crystal  symmetry  case  method  remark  result
gas-phase complex formed between Al(CH$_3$)$_3$ and SiH$_3$NHSiH$_3$ before they react to yield Al(N(SiH$_3$)$_2$)(CH$_3$)$_2$ and CH$_4$  -  singlet; second reactant: a molecular model of an imide bridge; surface modeled: silicon nitride  r2SCAN-D4//ωB97X-D3(BJ)  not checked against measurements  enthalpy at 298 K relative to the separated reactants -69.9 kJ/mol
c-BN  -  $\mathrm{Ni_{B}}$  DD-RSH-CAM  a charge may not be stable; this method missed its lab check  lowest stable charge -2 e
Pt$_3$Ge$_2$  #63  r2SCAN structure, axes a < c < b  r2SCAN + Boltzmann transport with a constant mean free path  this method missed its lab check  apparent carrier density from the size of the mean Hall coefficient at 295 K 15.3 ×10²² cm⁻³; Hall mobility at 295 K per nm of mean free path 0.314 cm²/(V s)
Zn-doped InAs (F-43m, 6.6×10²⁰ cm⁻³, 3.7% of In sites substituted)  -  periodic array of neutral dopants, at the undoped r2SCAN+rVV10 lattice, no spin-orbit coupling  LAK on r2SCAN geometries  not checked against measurements  Fermi level below the valence band edge 0.192 eV; Fermi level below the conduction band edge 0.776 eV